Simulation summary

(0001)-oriented hexagonal La$_{2}$O$_{3}$ with a hydroxylated surface carrying 10.0 OH sites per nm², surface O atom (bonded to 2 La, and to Zr of the adsorbate; 0.3 Å below the adsorbate-free surface's top heavy atom) beside the adsorbed product of the step O-H* + Zr(NMe2)4 → O-Zr(NMe2)3* + HNMe2, coverage 0.83 × 10¹⁴ cm⁻² by r2SCAN+rVV10 (remark: one of several forms of this termination; the surface is metastable, as it has a lower form; the product may have lower forms) => distance from O to its nearest bonded La neighbour 2.38 Å, largest bonded O–La distance 2.41 Å, O–Zr bond length to the adsorbate 2.00 Å